Computed values

rev-vdW-DF2 predicts that the reaction TiCpCl3(g) + 4/3 NH3(g) → TiN(s) + CpH(g) + 1/6 N2(g) + 3 HCl(g) (remark: this method missed its lab check, putting depositions too far uphill) has an electronic energy of reaction of 2.16 eV, a thermodynamic driving force as ΔG of reaction at 200 °C, each gas at 1 bar of 0.72 eV, a thermodynamic driving force as ΔG of reaction at 300 °C, each gas at 1 bar of 0.49 eV and a thermodynamic driving force as ΔG of reaction at 400 °C, each gas at 1 bar of 0.27 eV.
PBEsol ΔSCF on r2SCAN+rVV10 geometries predicts that an O atom (bonded to H and C, and to Al of the surface; accepting an H bond from O, donating an H bond to O) of intact adsorbed MeOH on hydroxylated α-Al2O3(1-102), with 4.1 terminal OH and 4.1 bridging OH per nm² (coverage 0.82 per nm²) has an O 1s core ionization energy (relative to the vacuum level of the surface with no adsorbate, calibrated using one experimental peak) of 538.51 eV and an oxygen 1s core-electron binding energy shift (ΔCEBE) from the same level in the substrate of 2.65 eV.
hybrid DFT (HSE06) gives interstitial As in PbZrO3 (Pbam) (remark: a lower state may be missing; an unsure finite-size correction; the host's gap is unsure; this method missed its lab check) a trap level Et − Ev (5+/3+) of 1.76 eV and a trap depth Ec − Et (5+/3+) of 2.16 eV.
RPBE//rev-vdW-DF2 predicts that cleavage of RuCl2(CO)3* into RuCl(CO)3* + Cl* on a RuAl(100) slab terminated by Al and pre-covered by 5.6 CH3 per nm² (1.07 nm² surface supercell) (remark: the layer rearranges into a higher form than its reference, and a lower one may exist; any barrier to entering the layer is left out) has an apparent activation energy relative to the gas-phase reactant of 0.32 eV.